formula; system; functional; remark; result
bare (110) surface of RuAl; ordered monolayer of the thiol C18H38S (R-SH → RS* + ½ H2, R = octadecyl), packing density 5.32 molecules/nm², 2 per supercell; BEEF-vdW on rev-vdW-DF2 geometries; "not checked against measurements; r2SCAN+rVV10's magnetism here may be an artefact"; "per-molecule reaction energy ΔEr (from the uncoated surface and gaseous reactant, ΔEr < 0 favorable) -2.54 eV; work function of the unfunctionalized surface 4.91 eV"
bare GaN(10-10); ordered monolayer of the amine C6H7N (R-NH2 → RNH2*, R = phenyl), 4.06 molecules per nm², 2 per cell; rev-vdW-DF2; "not checked against measurements; protons moved, so the layer isn't quite the equation's product"; "per-molecule reaction energy ΔEr (from the uncoated surface and gaseous reactant, ΔEr < 0 favorable) -2.41 eV; areal reaction energy ΔE/A (uncoated surface and gas as reference, ΔE < 0 favorable) -9.8 eV/nm²"
bare Co(0001); ordered monolayer of the alkyne C20H38 (R-C≡CH → RCC* + ½ H2, R = octadecyl), 5.44 molecules per nm², 2 per cell; BEEF-vdW on rev-vdW-DF2 geometries; not checked against measurements; "per-molecule reaction energy ΔEr (from the uncoated surface and gaseous reactant, ΔEr < 0 favorable) -2.31 eV; work function of the unfunctionalized surface 5.14 eV"
bare Ni(111); ordered monolayer of the alcohol C8H18O (R-OH → RO* + ½ H2, R = octyl), 4.81 molecules per nm², 1 per cell; rev-vdW-DF2; not checked against measurements; "per-molecule reaction energy ΔEr (from the uncoated surface and gaseous reactant, ΔEr < 0 favorable) -1.17 eV; areal reaction energy ΔE/A (uncoated surface and gas as reference, ΔE < 0 favorable) -5.6 eV/nm²; work function of the unfunctionalized surface 5.36 eV"